Calculated properties

- V_O near the GeO₂/Ge(001) interface, 2.1 Å into the amorphous GeO2 from interface 1, total charge +1, reaction: Ge-H-Ge → Ge-Ge + H on a nearby anion: r2SCAN + harmonic transition-state theory (remark: one path at one site in one model; only H's modes are counted; no tunnelling; not checked against measurements) kinetic isotope effect on the forward rate, hydrogen over deuterium (at 125 °C) 2.0, kinetic isotope effect on the forward rate, hydrogen over deuterium (at 400 °C) 1.6
- intact Si–O bond near the interface between HfO₂ and Si(001), 0.4 Å into the Si from interface 1, the upper (001) face of Si against HfO2, total charge 0, reaction: among the atoms of Si-O + HF, a step that breaks Si-O, Hf-O, O-Hf, O-H, Hf-F, Hf-O, O-Hf, Hf-O and Hf-F and forms Si-F, O-H, O-Hf, O-Hf, Hf-O, Hf-O and O-Hf: r2SCAN + harmonic transition-state theory (remark: one path at one site in one model; a more direct path may be much lower; may include a change elsewhere in the stack; only H's modes are counted, with one too many at the saddle; no tunnelling; not checked against measurements) kinetic isotope effect on the forward rate, hydrogen over deuterium (at 125 °C) 2.0, kinetic isotope effect on the forward rate, hydrogen over deuterium (at 400 °C) 1.5, kinetic isotope effect on the reverse rate, hydrogen over deuterium (at 125 °C) 2.0, kinetic isotope effect on the reverse rate, hydrogen over deuterium (at 400 °C) 1.5